Calculated properties

Compound, Symmetry, Case, Theory, Remark, Calculated band gap [eV], experimental value
hexagonal titanium zinc nitride (Ti3ZnN), P63/mmc, "(10-10) surface, thickness t = 4.9 Å", r2SCAN, -, 0.00, -
Ti3Ta2C4, C2/m, "(001) surface, 13.0 Å film", HSE06, -, 0.00, -
CaMg3Cu3, P63/m, "(0001) surface, 8.4 Å film", SG4, -, 0.00, -
tetragonal Ti-Ni compound TiNi4(110) surface, I4/m, thickness t = 7.9 Å, HSE06, -, 0.00, -
rhombohedral ordered In0.5Ga0.5As, R-3m, -, PBEsol, -, 0.00, "In0.5Ga0.5As (alloy): band gap = 0.8 eV (polycrystal, 100 K, direct, n = 5e16 to 2.5e18 cm-3, photoconductivity)"
rhombohedral Ga4InAs3Sb2(11-20) surface, R3m, thickness t = 6.3 Å, HSE06, -, 0.74, -
rhombohedral BaSiF6, R-3m, -, LDA, -, 7.31, -
tetragonal magnesium lanthanum rhodium germanide (MgLaRhGe2), I-4m2, "(100) surface, thickness t = 12.5 Å", HSE06, -, 0.00, -
cubic yttrium aluminum nitride (Y3AlN), Pm-3m, -, LDA, -, 0.00, -
triclinic Pd-Fe-Cu-Ni compound PdFeCu3Ni2, P1, -, HISS, -, 0.00, -
rhombohedral Ti-Ir-Rh-Al compound TiIr2RhAl4(11-20) surface, R-3m, thickness t = 6.4 Å, HISS, not the ground state, 0.00, -
lisiguangite (BiPtCuS3), -, "(001) surface, thickness t = 18.7 Å", HISS, -, 1.89, -
SnGe, P63/mmc, "(0001) surface, 7.1 Å film, hydrogen-capped", r2SCAN+D3(BJ), -, 0.42, -
monoclinic lithium aluminum gallium oxide (Li3Al2GaO6), Cm, -, HSE06, -, 3.20, -
Pd3Te, I-4, -, r2SCAN-L, -, 0.00, "Pd3Te (phase not stated): band gap = 0 eV (a metal, no gap)"
Sc-Pt-Pd compound Sc2PtPd, -, "thin (110)-oriented layer, ≈9 Å thick, Pd → Ru substitution at the outermost Pd sites", mBEEF, -, 0.00, -
ordered Hg0.5Zn0.5S, -, "thin (100)-oriented layer, ~10 Å thick, indexed on the ordered crystal's axes, outermost S replaced by Te", PBEsol, -, 1.23, -
monoclinic magnesium gallium arsenide (MgGaAs), C2, "(001) surface, thickness t = 22.5 Å", HISS+SOC, "doubtful: the cells may differ in a second way, such as a distortion that only some of them made, so their differences needn't come from the stated change", 0.77, -
tetragonal Pu-Ni-In compound Pu2Ni2In, P4/mbm, -, v2-sregTM, not the ground state, 0.00, -
orthorhombic ZnCd4STe4(100) surface, Imm2, thickness t = 8.9 Å, PBEsol, "doubtful: the cells may differ in a second way, such as a distortion that only some of them made, so their differences needn't come from the stated change", 1.27, -
tetragonal Ti-Mo-Rh compound Ti2Mo2Rh(110) surface, I4/mmm, thickness t = 4.4 Å, BEEF-vdW, -, 0.00, -
monoclinic lithium niobium oxide (Li2NbO3), C2/m, -, HSE12+SOC, -, 2.07, -
hexagonal Ta-Ir-Co compound TaIrCo(10-10) surface, P63/mmc, thickness t = 3.7 Å, r2SCAN, -, 0.00, -
IrAl6Si2, P-62m, -, PBEsol, -, 0.00, -
monoclinic Ti-Co-Ni-Al compound TiCoNi4Al4(010) surface, Cm, thickness t = 4.1 Å, HSE06, -, 0.00, -
hexagonal Ta-Rh compound TaRh3(0001) surface, P63/mmc, thickness t = 8.8 Å, HISS, -, 0.00, -
rhombohedral Ga5NP3As(11-20) surface, R3m, thickness t = 3.8 Å, HISS, -, 3.21, -
iron fluoride (FeF2), -, "thin (001)-oriented layer, ≈10 Å thick, F → H substitution at the outermost F sites", HSE06, doubtful, 2.20, -
monoclinic Ta-Re-W compound Ta2Re4W, C2/m, -, HSE06, -, 0.00, -
monoclinic Ag-In-Sn compound Ag8In2Sn, C2/m, -, PBEsol, -, 0.00, -
orthorhombic zinc aluminum gallium selenide (ZnAlGaSe4), Imma, -, LDA, -, 0.57, -
lithium lanthanum arsenide (Li3LaAs2), -, "thin (10-10)-oriented layer, ≈11 Å thick, Li → Ag substitution at the outermost Li sites", HSEsol, -, 0.58, -